Crystal	Symmetry	Case	Theory	Remark	Result
InGa6P7	R3m, #160	under an applied pressure of 2 GPa	PBEsol	without LO-TO splitting	highest-frequency Γ mode without LO–TO splitting 396 1/cm
Au2SiS3	Cc	-	HSE06	-	frequency of the lowest Γ-point optical mode (negative values denote imaginary frequencies) 31.73 1/cm
LiAg4F5	I4/m, #87	-	HSE06	doubtful: this method may have relaxed the cell to another structure than the given one	average volume per atom 14.1 Å3/atom
MgHfZnGa	Pmmm, #47	lattice fixed to that of MgTiZnGa	HSE06	-	frequency of the lowest Γ-point optical mode (negative values denote imaginary frequencies) 137.9 1/cm